[hybrid DFT (HSE06)] Hf6Zr2N in Fm-3m, W substituting for Hf, 1 in 24: density of states within about 0.4 eV of the Fermi level = 0.800 states/eV per atom
[DFT (PBEsol)] TiPd, (100) slab, ≈11 Å thick, Pd → Ni substitution at the outermost Pd sites: density of states within about 0.2 eV of the Fermi level = 1.302 states/eV per atom
[r²SCAN+D4] Te2Se in R3m, two-dimensional crystal, 1-layer-thick film (remark: doubtful): electron affinity = 4.93 eV
[DFT (LDA)] Mg4Pt5Al(101) slab in P4/mmm, 8.6 Å slab (remark: doubtful: it includes the strain energy of another functional's geometry): surface energy = 2.20 J/m²